First-principles data

| crystal | functional | remark | real part of the refractive index at 633 nm |
|---|---|---|---|
| amorphous Si80N20 at 2.248 g/cm³ | r2SCAN with HSE06's shift | a learned potential made the glass; this method failed a lab check: refractive index | 3.689 |
| amorphous In43Sn28Hf15Zn14 oxide | r2SCAN with HSE06's shift | a learned potential made the glass | 2.068 |
| amorphous Ga0.93In0.07O1.5 | r2SCAN with HSE06's shift | a learned potential made the glass | 1.909 |
| amorphous In0.62Zn0.27Sn0.11O1.42 | r2SCAN with HSE06's shift | a learned potential made the glass | 2.151 |
| amorphous Si0.47N0.43O0.1 (mass density 2.877 g cm⁻³) | r2SCAN with HSE06's shift | a learned potential made the glass; this method failed a lab check: refractive index | 2.325 |
| amorphous In0.75Si0.25O1.625 | r2SCAN with HSE06's shift | a learned potential made the glass | 1.930 |
| amorphous Zn55Ga45 oxide | r2SCAN with HSE06's shift | a learned potential made the glass | 1.950 |
| amorphous In0.8Sn0.2O1.6 | r2SCAN with HSE06's shift | a learned potential made the glass | 2.142 |
| amorphous In0.56Ga0.24Zn0.2O1.4 | r2SCAN with HSE06's shift | a learned potential made the glass | 2.081 |
| amorphous SiBLaOxNy (Si:B:La = 59:23:18, O:N = 51:49) | r2SCAN with HSE06's shift | a learned potential made the glass | 1.860 |
| amorphous Si–H (78 at.% Si and 22 at.% H, mass density 2.096 g cm⁻³) | r2SCAN with HSE06's shift | a learned potential made the glass; this method failed a lab check: refractive index | 3.727 |
| amorphous Zn0.29Sn0.27In0.24Ga0.2O1.49 | r2SCAN with HSE06's shift | a learned potential made the glass | 2.054 |
| amorphous Zn0.62Ga0.26In0.06Si0.06O1.22 | r2SCAN with HSE06's shift | a learned potential made the glass | 1.952 |
| amorphous In0.63Sn0.3Zn0.07O1.62 | r2SCAN with HSE06's shift | a learned potential made the glass | 2.115 |
| amorphous In0.78Zn0.15Zr0.07O1.46 | r2SCAN with HSE06's shift | a learned potential made the glass | 2.133 |
| amorphous Si0.73C0.27 (mass density 2.150 g cm⁻³) | r2SCAN with HSE06's shift | a learned potential made the glass; this method failed a lab check: refractive index | 3.575 |
| amorphous Zn0.66Sn0.25Al0.09O1.295 | r2SCAN with HSE06's shift | a learned potential made the glass | 2.019 |
| amorphous Sn0.78Zn0.15Ga0.07O1.815 | r2SCAN with HSE06's shift | a learned potential made the glass | 2.069 |
| amorphous Sn0.64Ga0.29Ge0.07O1.855 | r2SCAN with HSE06's shift | a learned potential made the glass | 2.016 |
| amorphous Sn0.79Zn0.21O1.79 | r2SCAN with HSE06's shift | a learned potential made the glass | 2.056 |
| amorphous Si0.53Na0.25La0.12Ca0.1O1.465 | r2SCAN with HSE06's shift | a learned potential made the glass | 1.615 |
| amorphous In38Sn36Al18Hf8 oxide | r2SCAN with HSE06's shift | a learned potential made the glass | 2.027 |
| amorphous Zn0.54Sn0.46O1.46 | r2SCAN with HSE06's shift | a learned potential made the glass | 2.074 |
| amorphous Sn0.5Ga0.36Zn0.14O1.68 | r2SCAN with HSE06's shift | a learned potential made the glass | 2.029 |
| amorphous In0.65Zn0.18Ga0.11Sn0.06O1.44 | r2SCAN with HSE06's shift | a learned potential made the glass | 2.127 |
| amorphous SiLaOxNy (Si:La = 83:17, O:N = 53:47) | r2SCAN with HSE06's shift | a learned potential made the glass | 1.850 |
| amorphous Sn0.34Ga0.28Zn0.26Si0.12O1.6 | r2SCAN with HSE06's shift | a learned potential made the glass | 1.916 |
| amorphous In0.5Zn0.5O1.25 | r2SCAN with HSE06's shift | a learned potential made the glass | 2.156 |
| amorphous Zn0.36Ga0.25Si0.25In0.14O1.445 | r2SCAN with HSE06's shift | a learned potential made the glass | 1.824 |
| amorphous Si0.46N0.28B0.15C0.11 (mass density 2.865 g cm⁻³) | r2SCAN with HSE06's shift | a learned potential made the glass; this method failed a lab check: refractive index | 3.131 |
| amorphous Si–C–N–H (40 at.% Si, 29 at.% C, 11 at.% N and 20 at.% H, mass density 2.133 g cm⁻³) | r2SCAN with HSE06's shift | a learned potential made the glass; this method failed a lab check: refractive index | 2.312 |
| amorphous In0.66Ga0.26Sn0.08O1.54 | r2SCAN with HSE06's shift | a learned potential made the glass | 2.078 |